{"formula": "corundum (aluminum oxide)", "case": "C at the O position, charge +1, spin 1/2, about C1 symmetry, nucleus: Al with 5 O at 1.81 to 2.06 Å, 2.41 Å from the atom with the most spin", "xc": "r2SCAN on HSE06 geometries", "remark": "this charge is never the stable one", "quadrupole coupling constant CQ(²⁷Al) [MHz]": 5.56, "net unpaired spin inside the atomic Voronoi polyhedron [electrons]": 0.038}